{"formula": "L12 TaRh3", "case": "under uniaxial strain of +1.2% in the [001] direction", "xc": "r²SCAN", "lowest zone-center optical phonon frequency (negative if imaginary) [cm⁻¹]": 119.2}
{"formula": "Pb2S3", "sg": "R-3m, #166", "case": "same cell size and shape as Sn2S3", "xc": "r2SCAN+rVV10", "lowest zone-center optical phonon frequency (negative if imaginary) [cm⁻¹]": 39.32}
{"formula": "La2Mn2O3Te2", "sg": "I4/mmm, #139", "case": "-0.8% equibiaxial strain in (100)", "xc": "r²SCAN", "lowest zone-center optical phonon frequency (negative if imaginary) [cm⁻¹]": 62.36}
{"formula": "InSnF5", "sg": "Immm, #71", "case": "+1.5% equibiaxial strain in (001)", "xc": "GGA-PBEsol", "lowest zone-center optical phonon frequency (negative if imaginary) [cm⁻¹]": 19.14, "⟨ε_∞⟩": 2.779, "isotropically averaged refractive index n(λ → ∞)": 1.667}
{"formula": "BaPtTe", "sg": "P-6m2, #187", "xc": "GGA-PBEsol", "lowest zone-center optical phonon frequency (negative if imaginary) [cm⁻¹]": 43.95}
{"formula": "CaNa2SiSTe3", "sg": "Cm, #8", "xc": "HSE", "lowest zone-center optical phonon frequency (negative if imaginary) [cm⁻¹]": 43.37}
{"formula": "MoOBr2I2", "sg": "C2/m", "xc": "LDA", "lowest zone-center optical phonon frequency (negative if imaginary) [cm⁻¹]": 57.47}
{"formula": "Ti3Mo3PtAl", "sg": "R3", "xc": "PET-MAD-S 1.6 (machine-learned potential)", "lowest zone-center optical phonon frequency (negative if imaginary) [cm⁻¹]": 115.2}
{"formula": "SnMoS4", "sg": "Cm, #8", "xc": "r2SCAN+rVV10", "lowest zone-center optical phonon frequency (negative if imaginary) [cm⁻¹]": 55.59}
{"formula": "Ag3AlGa2O6", "sg": "C2/m, #12", "xc": "MACE-MPA-0 (machine-learned potential)", "lowest zone-center optical phonon frequency (negative if imaginary) [cm⁻¹]": 90.59}
{"formula": "CaLa2HfO6", "sg": "R3", "xc": "GGA-PBEsol", "lowest zone-center optical phonon frequency (negative if imaginary) [cm⁻¹]": 110.4, "⟨ε_∞⟩": 4.521, "isotropically averaged refractive index n(λ → ∞)": 2.126, "birefringence Δn (n_e − n_o)": -0.061}
{"formula": "Na2CdZrO4", "sg": "I-4, #82", "xc": "HSE", "lowest zone-center optical phonon frequency (negative if imaginary) [cm⁻¹]": 127.6}